Computed values

Compound  Symmetry  System  Theory  Remark  Lattice thermal conductivity at 200 K [W/(m K)]  Lattice thermal conductivity at 400 K [W/(m K)]  Lattice thermal conductivity at 600 K [W/(m K)]
3C-SiC  F-43m  interstitial Cu, charge +1, no free-carrier scattering, 1e20 defects/cm³  HSE06 (partly with r²SCAN force constants) + T-matrix and Boltzmann transport  the same calculation in r2SCAN missed its lab check on dopants that give free carriers; the defect's scattering is probably a little low; may not be converged in the phonon mesh  311  182  131